Simulation summary

According to PET-MAD-S 1.6 (machine-learned potential), tetragonal Ta<sub>5</sub>Pd<sub>2</sub> intermetallic (No. 139) has a shear modulus (Hill average) of 48.63 GPa, a Young's modulus (Hill average) of 132.6 GPa, an elastic constant C11 of 191.3 GPa, an elastic constant C12 of 163.3 GPa, an elastic constant C13 of 132.7 GPa and an elastic constant C33 of 212.8 GPa.